Simulation summary

- Mg2ZrCo [P4mm]: DFT-r2SCAN EFG tensor eigenvalue V_zz for Zr -1.87 ×10²¹ V/m², EFG asymmetry parameter η at the Zr site 0.93, Zr NQCC (absolute value) 7.97 MHz, highest nuclear quadrupole resonance frequency of zirconium 2.13 MHz, EFG tensor eigenvalue V_zz for Co -1.29 ×10²¹ V/m², EFG asymmetry parameter η at the Co site 0.94
- GaHg2Br [P21/m]: r2SCAN+rVV10 formation energy from the elements -0.2 eV atom⁻¹
- Cs2NaFeC6N6 [P21/c]: DFT-r2SCAN saturation magnetization 0.037 T
- La5Ga2 [Ibam]: DFT-r2SCAN absorption cross section per particle volume (C_abs/V) for a small sphere immersed in water, 400 to 700 nm 14 μm²/μm³, absorption cross section per particle volume (C_abs/V) for a small sphere immersed in water, 700 to 1350 nm 4.2 μm²/μm³
- RbBO2 [R-3c]: DFT-r2SCAN B_0 33 GPa
- KSr4B3O9 [Ama2]: DFT-r2SCAN computed electronic band gap 5.0 eV; vs measured: optical gap 3.91 eV (powder, 298 K, diffuse reflectance)
- IrDySi3 [I4mm]: DFT-r2SCAN Fermi-level density of states 0.25 per eV per atom
- AlIn3Sr3 [C2/m]: DFT-r2SCAN (remark: metallic, and in good metals electrons carry most of the heat) Pugh's ductility index (B/G) 2.00, longitudinal speed of sound 3.50 km/s, shear wave velocity 1.92 km/s, Debye velocity 2.14 km/s, Debye temperature T_D 200 K, amorphous limit of the lattice thermal conductivity 0.40 W/(m K)
- Tl2UI4Br2 [C2/m]: r2SCAN+U effective electron mass at 15° to the a direction 4.0 m_e, effective electron mass in the b direction 10 m_e, electron effective mass at 15° from the normal to the ab plane 17 m_e
- Zn5RuTi6 [Cmmm]: DFT-r2SCAN average Bader charge of Ti 1.19 e, average Bader charge of Ru -2.02 e, average Bader charge of Zn -1.02 e
- PuTlLiCl5 [C2/c]: r2SCAN+U average volume per atom 31 Å^3/atom
- HgRhF6 [R-3]: DFT-r2SCAN magnetic moment per atom 0.0 Bohr magnetons per atom
- Li2VHO2 [P-3m1]: DFT-r2SCAN formation energy from the elements -1.9 eV atom⁻¹
- tetragonal perovskite SnSrO3: GW (G0W0 from r2SCAN) computed electronic band gap 4.0 eV; vs measured: SnSrO3 (Pnma): band gap 4.16 eV
- Rb3B6O10Cl [R3m]: DFT-HSE06 computed lowest direct bandgap 6.86 eV, computed E_g (with SOC) 6.83 eV
- Cu2CrTe4 [I-42m]: r2SCAN+rVV10 EFG tensor eigenvalue V_zz for Cu -1.77 ×10²¹ V/m², EFG asymmetry parameter η at the Cu site 0.32, Cu NQCC (absolute value) 9.40 MHz, highest nuclear quadrupole resonance frequency of copper 4.78 MHz, EFG tensor eigenvalue V_zz for Cr 0.97 ×10²¹ V/m², EFG asymmetry parameter η at the Cr site 0.26
- Np2CrNa3S6 [C2/m]: DFT-r2SCAN EFG tensor eigenvalue V_zz for Cr 0.42 ×10²¹ V/m², EFG asymmetry parameter η at the Cr site 0.69, Cr NQCC (absolute value) 1.52 MHz, highest nuclear quadrupole resonance frequency of chromium 0.818 MHz
- AcTl5Se4 [C2/m]: r2SCAN with spin–orbit coupling valence-band spin splitting 0.00 meV, linear spin-splitting coefficient for holes 0.00 eV Å, conduction-band spin splitting 0.00 meV, coefficient α of the linear-in-k spin splitting in the conduction band 0.00 eV Å
- HfMn2Se6 [C2/m]: r2SCAN+rVV10 Pugh's ductility index (B/G) 1.58, longitudinal speed of sound 3.17 km/s, shear wave velocity 1.86 km/s, Debye velocity 2.06 km/s, Debye temperature T_D 217 K, amorphous limit of the lattice thermal conductivity 0.48 W/(m K)
- PdSrSbO6 [P312]: DFT-r2SCAN Sb NQCC (absolute value) 69.4 MHz, highest nuclear quadrupole resonance frequency of antimony 20.8 MHz, EFG tensor eigenvalue V_zz for O 9.33 ×10²¹ V/m², EFG asymmetry parameter η at the O site 0.86, O NQCC (absolute value) 5.77 MHz, highest nuclear quadrupole resonance frequency of oxygen 1.56 MHz
- bcc Pt: DFT-r2SCAN Re(ε) at 633 nm -26, Im(ε) at 633 nm 15
- Sc7Cl10 [C2/m]: DFT-r2SCAN stiffness matrix element C11 22.8 GPa, stiffness matrix element C12 10.6 GPa, stiffness matrix element C13 9.0 GPa, stiffness matrix element C22 83.1 GPa, stiffness matrix element C23 12.9 GPa, stiffness matrix element C33 29.5 GPa
- HfLiRbF6 [P-31c]: DFT-r2SCAN average Bader charge of Rb 0.94 e, average Bader charge of Li 0.92 e, average Bader charge of Hf 2.89 e, average Bader charge of F -0.79 e
- AlIr5Sc4 [P4/mmm]: DFT-r2SCAN unscreened intraband plasma energy 2.54 eV, lowest principal unscreened plasma frequency 1.31 eV, energy of the lowest-lying plasmon 14.56 eV, LSPR quality factor −ε′/ε″ (λ = 633 nm) 0.30, solar-weighted absorptance of an optically thick sample 40 %, T_lum (film thickness 10 nm) 32 %
- V3Si2 [P4/mbm]: DFT-r2SCAN EFG tensor eigenvalue V_zz for Si -1.43 ×10²¹ V/m², EFG asymmetry parameter η at the Si site 0.15
- Ga5Cu7Zr [Imm2]: DFT-r2SCAN EFG tensor eigenvalue V_zz for Zr -1.25 ×10²¹ V/m², EFG asymmetry parameter η at the Zr site 0.36, Zr NQCC (absolute value) 5.33 MHz, highest nuclear quadrupole resonance frequency of zirconium 1.56 MHz
- SnLa2Si2 [Cmmm]: DFT-r2SCAN (remark: elastically unstable) stiffness matrix element C44 29.3 GPa, stiffness matrix element C55 62.0 GPa, stiffness matrix element C66 -1.6 GPa
- Pd3PtSn [Pnma]: DFT-r2SCAN average volume per atom 16 Å^3/atom
- Ag6HfY [Pmm2]: DFT-r2SCAN reflectance at a wavelength of 450 nm 45 %, reflectance at a wavelength of 550 nm 54 %, reflectance at a wavelength of 633 nm 56 %, reflectance at a wavelength of 650 nm 56 %
- Mg2CuAu4In [R-3m]: DFT-r2SCAN unscreened intraband plasma energy 7.68 eV, lowest principal unscreened plasma frequency 7.49 eV, LSPR quality factor −ε′/ε″ (λ = 633 nm) 0.85, solar-weighted absorptance of an optically thick sample 20 %, T_lum (film thickness 10 nm) 21 %, energy width ΔE of the hyperbolic window 0.00 eV
- Sc4SiTe3 [I4/mmm]: DFT-r2SCAN EFG tensor eigenvalue V_zz for Si -2.86 ×10²¹ V/m², EFG asymmetry parameter η at the Si site 0.00
- ScP3O9 [Cc]: DFT-r2SCAN elastic shear modulus 39.5 GPa, Young's modulus E 92.6 GPa, Poisson ratio (ν) 0.17, mass density 2.70 g/cm^3, bulk modulus of elasticity 45.5 GPa, elastic anisotropy (universal index) 0.42; vs measured: ScP3O9 (I-43d): density 2.53 g/cm³ (calculated from X-ray cell)